amorphous HfO2 with 6.7 F per nm², reaction F* + HfCl4 → Cl* + HfFCl3 at a full inhibitor layer of aniline (bound by aniline → aniline*; 3.3 per nm²), less one molecule per cell,, 1.19 nm² cell | ωB97M-V//r2SCAN+rVV10 (remark: not checked against measurements; one patch of a glass that a learned potential made; the slab has a lower form) | apparent activation energy relative to the separated reactants: -1.51 eV | activation barrier from the adsorbed state: 0.03 eV | ΔE‡ shift of the TS level by the inhibitor (inhibited − uninhibited, best site on each): -0.37 eV | energy of the adsorbed products relative to the separated reactants: -2.48 eV | reaction energy between isolated reactants and isolated products: -0.17 eV
pristine (100) surface of TiN, reaction [C4H9S]* + GaCl3 → Cl* + [C4H9S]GaCl2 at a full inhibitor layer of butanethiol (bound by BuSH → C4H9S* + ½ H2; 5.6 per nm²), supercell area of 1.78 nm² | r2SCAN+rVV10 (remark: not checked against measurements; from a constrained structure, not a true saddle; the reference layer relaxed to a lower form; the top may be a constrained point on the way into the layer) | apparent activation energy relative to the separated reactants: 1.01 eV
non-crystalline SiO2 with 4.1 surface OH groups per square nanometer, reaction O-H* + Ru(tmm)(CO)3 → O-Ru(CO)3(tmm·H)* (Ru(tmm)(CO)3 = tricarbonyl(trimethylenemethane)ruthenium) at a full inhibitor layer of (dimethylamino)dimethyl(octyl)silane (bound by SiMe2(nOct)(NMe2) + H* → SiC10H23* + C2H7N; 2.8 per nm²), less one molecule per cell,, supercell area of 1.45 nm² | r2SCAN+rVV10 (remark: not checked against measurements; one patch of a glass that a learned potential made; the reference layer relaxed to a lower form; the slab has a lower form) | apparent activation energy relative to the separated reactants: 0.98 eV | activation barrier from the adsorbed state: 1.69 eV | ΔE‡ shift of the TS level by the inhibitor (inhibited − uninhibited, best site on each): 0.81 eV | energy of the adsorbed products relative to the separated reactants: -0.39 eV
bare W(110) slab, reaction [C6H5N]H* + Ta(NMe2)5 → [C6H5N]Ta(NMe2)4* + HNMe2 (Ta(NMe2)5 = pentakis(dimethylamido)tantalum) at a full inhibitor layer of aniline (bound by aniline → C6H6N* + ½ H2; 2.7 per nm²), supercell area of 1.48 nm² | rev-vdW-DF2//r2SCAN+rVV10 (remark: not checked against measurements) | apparent activation energy relative to the separated reactants: 1.06 eV | activation barrier from the adsorbed state: 1.95 eV | energy of the adsorbed products relative to the separated reactants: 0.51 eV | reaction energy between isolated reactants and isolated products: 0.74 eV
bare Ru(0001) slab, reaction Ru(tmm)(CO)3 → Ru(tmm)(CO)2* + CO* (Ru(tmm)(CO)3 = tricarbonyl(trimethylenemethane)ruthenium) at a full inhibitor layer of acetone (bound by acetone → C3H5O* + ½ H2; 4.4 per nm²), supercell area of 1.57 nm² | rev-vdW-DF2//r2SCAN+rVV10 (remark: not checked against measurements; the inhibitors move aside, over an unknown barrier; the top may be a constrained point on the way into the layer) | apparent activation energy relative to the separated reactants: -0.01 eV | ΔE‡ shift of the TS level by the inhibitor (inhibited − uninhibited, best site on each): 3.32 eV
bare Cu(100), reaction MoCl5 → MoCl4* + Cl* at a full inhibitor layer of butanethiol (bound by BuSH → C4H9S* + ½ H2; 5.9 per nm²), 1.01 nm² cell | optB88-vdW//r2SCAN+rVV10 (remark: not checked against measurements; an unconfirmed saddle) | apparent activation energy relative to the separated reactants: 0.73 eV | ΔE‡ shift of the TS level by the inhibitor (inhibited − uninhibited, best site on each): 3.74 eV